Simulation summary

formula  symmetry  theory  calculated band gap [eV]
orthorhombic Hf24Si15Sb  Imm2  r²SCAN  0.00
chalcopyrite SnMgSb2  -  HSE06 with spin-orbit coupling  0.81